Simulation summary

Within rev-vdW-DF2, the reaction Ru(chd)(CO)3* → Ru(cyclo[CH2CHCHCHCHCH])(CO)3* + H* on Ru(10-15) precovered with 11.8 H per nm² (1.69 nm² cell, chd: 1,3-cyclohexadiene) is found to have a length of the breaking C-H bond in the transition state of 1.71 Å, a modulus of the imaginary harmonic frequency of the transition structure on a rigid slab of 647 cm^-1, a net Bader charge of the adsorbate at the transition state of -1.27 e and a ΔE<sub>ZPE</sub>‡ for the forward reaction of -0.26 eV.
cyclo[CCH<sub>2</sub>CHCHCCH<sub>2</sub>CHCH](ads) + O(ads) → cyclo[CCH<sub>2</sub>CHCHCCHCHCH](ads) + OH(ads) on Rh(100) was studied in rev-vdW-DF2 (remark: a lower path, on which other bonds change too, may exist), where its length of the breaking C-H bond in the transition state equals 1.42 Å, its H–O distance in the transition state, forming bond equals 1.20 Å, its modulus of the imaginary harmonic frequency of the transition structure on a rigid slab equals 1352 cm^-1, its net Bader charge of the adsorbate at the transition state equals -1.01 e and its ΔE<sub>ZPE</sub>‡ for the forward reaction equals -0.14 eV.
Within rev-vdW-DF2, the elementary step CH<sub>3</sub>CCH* + * → CH<sub>2</sub>CCH* + H* on Ni<sub>2</sub>Al<sub>3</sub>(10-11) with Al termination is found to have a length of the breaking C-H bond in the transition state of 1.63 Å, a modulus of the imaginary harmonic frequency of the transition structure on a rigid slab of 1055 cm^-1, a net Bader charge of the adsorbate at the transition state of -2.76 e and a ΔE<sub>ZPE</sub>‡ for the forward reaction of -0.15 eV.
Within rev-vdW-DF2, the dissociation of adsorbed Ta(CH<sub>3</sub>)<sub>3</sub>Cl<sub>2</sub> into adsorbed Ta(CH<sub>2</sub>)(CH<sub>3</sub>)<sub>2</sub>Cl<sub>2</sub> and H on the I-covered, Si-terminated TaSi<sub>2</sub>(10-12) surface (6.5 I nm⁻²) (surface cell area 1.53 nm²) (remark: the surface itself rearranges; the layer rearranges into a higher form than its reference, and a lower one may exist; the search may have missed a lower arrangement of the layer) is found to have a length of the breaking C-H bond in the transition state of 1.66 Å, a modulus of the imaginary harmonic frequency of the transition structure on a rigid slab of 808 cm^-1, a net Bader charge of the adsorbate at the transition state of -0.69 e and a ΔE<sub>ZPE</sub>‡ for the forward reaction of -0.14 eV.
the H-transfer step from adsorbed CH<sub>2</sub>C(C)OH to the Ir(100) surface, CH<sub>2</sub>C(C)OH* → CHC(C)OH* + H* was studied in rev-vdW-DF2, where its length of the breaking C-H bond in the transition state equals 1.42 Å, its modulus of the imaginary harmonic frequency of the transition structure on a rigid slab equals 622 cm^-1, its net Bader charge of the adsorbate at the transition state equals -0.31 e and its ΔE<sub>ZPE</sub>‡ for the forward reaction equals -0.12 eV.
(CH₃)₂NNH₂* → CH₃N(CH₂)NH₂* + H* on Mo(110) precovered with 1.7 C₆H₆/nm² (1.75 nm² cell) was studied in rev-vdW-DF2, where its length of the breaking C-H bond in the transition state equals 1.41 Å, its modulus of the imaginary harmonic frequency of the transition structure on a rigid slab equals 1064 cm^-1, its net Bader charge of the adsorbate at the transition state equals -0.34 e and its ΔE<sub>ZPE</sub>‡ for the forward reaction equals -0.16 eV.
the reaction Ti(CH3CH(CH3)O)2* → Ti(CH3CH(CH3)O)(CH3C(CH3)O)* + H* on Si/Ti-terminated Ti5Si3(0001) was studied in rev-vdW-DF2 (remark: the program warned about an electronic state), where its length of the breaking C-H bond in the transition state equals 1.50 Å, its modulus of the imaginary harmonic frequency of the transition structure on a rigid slab equals 948 cm^-1, its net Bader charge of the adsorbate at the transition state equals -0.32 e and its ΔE<sub>ZPE</sub>‡ for the forward reaction equals -0.18 eV.
Within rev-vdW-DF2, HN(CH<sub>3</sub>)<sub>2</sub>* dissociation to CH<sub>3</sub>NHCH<sub>2</sub>* + H* on the CoSi<sub>2</sub>(110) surface exposing both Co and Si is found to have a length of the breaking C-H bond in the transition state of 1.54 Å, a modulus of the imaginary harmonic frequency of the transition structure on a rigid slab of 837 cm^-1, a net Bader charge of the adsorbate at the transition state of -0.36 e and a ΔE<sub>ZPE</sub>‡ for the forward reaction of -0.16 eV.